{"formula": "triclinic MgSb₂O₅", "sg": "P-1", "xc": "r2SCAN", "net moment [μB/atom]": 0.00}
{"formula": "triclinic CsRb₃InHf₂ZrSbO₁₂", "sg": "P1", "xc": "PBEsol", "net moment [μB/atom]": 0.00}
{"formula": "orthorhombic ZrAs₂", "sg": "Pnma", "xc": "PBEsol", "net moment [μB/atom]": 0.00}
{"formula": "monoclinic LiCuO₂", "sg": "C2/m", "xc": "r2SCAN+U+rVV10", "net moment [μB/atom]": 0.00}
{"formula": "triclinic Sc₂Nb₂F₁₃", "sg": "P-1", "xc": "r2SCAN", "remark": "the magnetic order is undecided", "net moment [μB/atom]": 0.18}
{"formula": "trigonal Sc₅PbB₈Bi", "sg": "P3m1", "xc": "r2SCAN+rVV10", "net moment [μB/atom]": 0.00}
{"formula": "K3Na3Sb2O8", "sg": "P2", "xc": "PBEsol", "net moment [μB/atom]": 0.00}
{"formula": "monoclinic LiGeSe₂", "sg": "C2/m", "xc": "r2SCAN", "net moment [μB/atom]": 0.00}
{"formula": "Li2O", "sg": "Fm-3m", "xc": "r2SCAN", "net moment [μB/atom]": 0.00}
{"formula": "rhombohedral Cs₃BS₃", "sg": "R-3c", "xc": "r2SCAN", "net moment [μB/atom]": 0.00}
{"formula": "orthorhombic Ba₃ZnO₄", "sg": "Pmm2", "xc": "r2SCAN", "net moment [μB/atom]": 0.00}
{"formula": "orthorhombic TbNi₂P", "sg": "Pnma", "xc": "r2SCAN", "remark": "4f moments left out", "net moment [μB/atom]": 0.00}
{"formula": "monoclinic Li₂PbW₃O₁₂", "sg": "C2/c", "xc": "r2SCAN+U", "net moment [μB/atom]": 0.00}
{"formula": "Hg32Be7RhSe40", "sg": "P-4", "xc": "r2SCAN+rVV10", "net moment [μB/atom]": 0.00}
{"formula": "monoclinic Li₇Nb₉O₁₈", "sg": "Cm", "xc": "r2SCAN", "net moment [μB/atom]": 0.00}
{"formula": "monoclinic Pd₂PtAs₆", "sg": "P2₁/c", "xc": "r2SCAN+rVV10", "net moment [μB/atom]": 0.00}